Calculated properties

[RPBE//r²SCAN+rVV10] diamond(100)-(2×1), with one H on each dimer atom, after replacing 1.0 H per nm² by F, reaction H(surface) + 1/2 F2(g) → F(surface) + 1/2 H2(g), simulation cell with a 1.01 nm² cross-section parallel to the surface (remark: r2SCAN+rVV10 missed its lab check on metals): mean energy of reaction for building up this coverage from zero = -1.87 eV
[r2SCAN meta-GGA] yttrium in place of an nickel atom in amorphous Ni50Zr50, arithmetic mean over sites (remark: a learned potential made the glass): atoms-in-molecules (AIM) charge on Y = 1.08 e, V_Bader(Y) = 16.9 Å3, atomic magnetic moment of Y = 0 Bohr magnetons, minimum interatomic distance to Y = 2.71 Å
[rev-vdW-DF2] reaction Ni(iPr-dad)2* → Ni(CH3CH(CH3)NCHCHNC(CH3)CH3)(iPr-dad)* + H* on Ni/Si-terminated NiSi(111) precovered with 2.6 H per nm², 1.54 nm² cell, iPr-dad: 1,4-diisopropyl-1,4-diazabutadiene: length of the breaking C-H bond in the transition state = 1.52 Å, transition-state imaginary-mode wavenumber with immobile slab atoms, sign dropped = 635 cm-1, net QTAIM charge on the adsorbate in the transition state = -0.53 e, E_ZPE(TS) − E_ZPE(IS) = -0.17 eV
[DD-RSH-CAM] CuAu-I Ga0.5Al0.5As, I substituting for As (IAs), ordered alloy (remark: a further charge may be stable): most positive thermodynamically stable charge state = 2 e, q_min (lowest stable charge state) = 0.00 e
[transition-state theory on r²SCAN+rVV10] Ge(110), with one F on each top Ge atom, etch step (*Ge)(*GeF)GeF2 + HF(g) → (*GeF)GeF3 + *GeH (HF breaking the Ge-Ge back bond; once the site has reacted with 1 F2), 1.36 nm² cell (remark: this method missed its lab check on barriers): log10 of the forward rate per vacant site (s⁻¹) from the gas at a reactant partial pressure of 1 Torr and 25 °C = -8.9, log10 of the forward rate per vacant site (s⁻¹) from the gas at a reactant partial pressure of 1 Torr and 250 °C = -4.1, log10 of the forward rate per vacant site (s⁻¹) from the gas at a reactant partial pressure of 1 Torr and 600 °C = -1.5, log10(k/s⁻¹) for barrier crossing from the adsorbed state at 25 °C = -6.5, log10(k/s⁻¹) for barrier crossing from the adsorbed state at 250 °C = 1.3, log10(k/s⁻¹) for barrier crossing from the adsorbed state at 600 °C = 5.4
[r2SCAN meta-GGA] interstitial O in a stack of monoclinic HfO2(010) between TiN(001) electrodes with 7.5 more O per nm², 8.1 Å from the electrode's outer plane at interface 1, in the monoclinic HfO2, 9.4×10¹³ per cm² (remark: one site in one model; a lone defect's would differ; only one void was searched; not checked against measurements): defect formation energy, EF set by the metal electrode, μ from the total energy of the O2 molecule = -0.14 eV
[RPBE//rev-vdW-DF2] NiCl* → Ni* + Cl* step on Si-terminated NiSi2(111) carrying a preadsorbed nickel density of 15.6 per nm², 1.15 nm² of surface per periodic cell (remark: the saddle has no imaginary mode on a rigid slab; the clean surface was searched harder than the layer): change in transition-state energy from the clean surface, with both energies relative to the gas = 0.20 eV
[ωB97X-D3(BJ)] the reactant complex of the gas-phase ligand exchange TiH3Cl + BH3 → TiH4 + BH2Cl, singlet: interatomic distance R(Ti-Cl) for the bond cleaved during the reaction = 2.18 Å, titanium-chlorine bond order from Mayer analysis for the bond that the reaction breaks = 1.12, interatomic distance R(B-H) for the bond cleaved during the reaction = 1.27 Å, boron-hydrogen bond order from Mayer analysis for the bond that the reaction breaks = 0.67, Ti-H internuclear distance for the bond formed in going from reactants to products = 1.92 Å, Mayer bond order for the titanium–hydrogen bond established in the course of the reaction = 0.30